Q: What does r2SCAN meta-GGA give for ordered Mg$_{0.25}$Zn$_{0.75}$O in No. 7?
A: The total energy with respect to the Cc-ordered phase is -0.300 meV atom⁻¹.